hexagonal GaP, uniaxially strained by +1% along [1-100]
functional: GGA-PBEsol
mean electron mass: 0.17 m_e
observed: GaP (F-43m): electron mass 0.25 m_e (n-type, cyclotron mass, B along [100], pulsed-field cyclotron resonance)

rhombohedral SnSi3O8 (R3m, rhombohedral)
functional: MACE-MPA-0 (machine-learned potential)
volume: 20 Å³/atom